According to MACE-MPA-0 (machine-learned potential), CsRbLi2Mo2O8 in P3 has a transverse wave speed cT in a polycrystalline solid of 2.071 km s⁻¹ and a Debye temperature derived from elastic moduli of 253.8 K.
According to PBEsol, ScMnAlS4 in Imma has a DOS within ~0.4 eV of EF of 0.223 states/eV per atom and a largest local magnetic moment (spin contribution) of 4.133 μB.